Calculations on Ru(acac)2(CO)2 adsorbed on Ru(0001) precovered with 4.4 C2H5 per nm² (1.59 nm² cell, acac: acetylacetonate) with rev-vdW-DF2 (remark: the layer rearranges into a higher form than its reference, and a lower one may exist; the search may have missed a lower arrangement of the layer) yield an adsorbate net charge from Bader charge analysis of -1.38 e, a work function change upon adsorption, ΔΦ of -0.19 eV and a top harmonic vibrational frequency of the adsorbed species of 3108 cm^-1.

With rev-vdW-DF2, we obtain for O adatom on Rh(211) precovered with 5.6 Cl atoms per nm² (periodic surface cell of 1.07 square nanometres) an adsorbate net charge from Bader charge analysis of -0.73 e, a work function change upon adsorption, ΔΦ of 0.01 eV and a top harmonic vibrational frequency of the adsorbed species of 475 cm^-1.